| crystal | space group | system | method | remark | result |
|---|---|---|---|---|---|
| Al<sub>2</sub>ZrSc<sub>9</sub> | P4/mmm, tetragonal | neutral aluminum-on-scandium antisite (AlSc) (site 1 of 4), cell size N<sub>atoms</sub> = 24 | r²SCAN | - | average DOS within approximately ±0.4 eV of the Fermi level 1.194 states/eV per atom |
| FeRuTiGe(110) | F-43m, cubic | film thickness 6.2 Å | r²SCAN+rVV10 | doubtful | magnetic moment per atom 0.39 Bohr magnetons per atom |
| Ni<sub>2</sub>Co<sub>2</sub>Fe(110) | I4mm, tetragonal | film thickness 3.5 Å | r²SCAN | - | calculated bandgap 0.00 eV |
| tantalum disilicide | P3<sub>2</sub>12, trigonal | palladium dopant on a tantalum site (PdTa), substitution level 1/9 | r²SCAN | - | lattice constant a 4.747 angstrom; lattice constant c 6.609 angstrom; average nearest-neighbor distance at the 10-coordinate dopant site 2.722 angstrom; change in average atomic volume -0.311 % |